## elementary step SiHOC(CH₃)(CHC(CH₃)(O))(ads) → acac(ads) + SiH(ads) on the Mo(321) surface, acac: acetylacetonate
RPBE//rev-vdW-DF2 results
remark: no saddle, as the path falls straight to the products; the top lies below the separated reactants or products
barrier along the proposed path, relative to the adsorbed reactant: -0.02 eV